[HSE06+D3(BJ)] In2Ga2S3Te (space group No. 156), Br_S defect (site 1 of 3), on 1 of 12 sublattice sites: theoretical energy gap between occupied and unoccupied states = 0.000 eV
[DFT (r2SCAN)] Zr5Fe4Co (space group No. 123): magnetization M = 0.4 μ_B/atom